Computed values

With r2SCAN, we obtain for Al5PAs2Sb2 in R3m (remark: without LO-TO splitting) a maximum zone-center phonon frequency (no LO-TO splitting) of 430 cm-1.

Calculations on BaCaPd2O6 in Amm2 with r2SCAN+D3(BJ) yield an atomic volume of 12.3 A^3/atom.

Calculations on Nb4CuGa in I422 with SevenNet-0 (machine-learned potential) yield an atomic volume of 16.7 A^3/atom.

Calculations on La2YFe3Si6 in C2/m (sheared by +3.38% between the [100] and [010] axes) with r2SCAN yield a frequency of the lowest Γ-point optical mode (negative values denote imaginary frequencies) of 103.0 cm-1.

With r2SCAN, we obtain for CdBe3S4 in R3m (at 0.5 GPa) an atomic volume of 16.7 A^3/atom.

Calculations on Cu3Ga in Pm-3m with HSE06 (remark: without LO-TO splitting) yield a maximum zone-center phonon frequency (no LO-TO splitting) of 218 cm-1.

With PBEsol+SOC, we obtain for FePdCu2 in P4mm (+2% uniaxial strain along [100]) a net magnetization of 0.76 μB per atom.

Calculations on Cd2AlBiO6 in R3 with r2SCAN yield a formation energy per atom of -1.67 eV/atom.

With PET-OMat-S (machine-learned potential), we obtain for SrMgNI in P-6m2 a frequency of the lowest Γ-point optical mode (negative values denote imaginary frequencies) of 40.61 cm-1.

With N12-SX, we obtain for MnFeS2 in P-4m2 (remark: doubtful) a calculated energy gap of 0.00 eV.

With HSE06, we obtain for ordered Mg0.8Zn0.2O in I4/mmm a calculated E_g^dir of 5.488 eV.

With LDA, we obtain for MgCd2S2Te in Imm2 an atomic volume of 26.4 A^3/atom.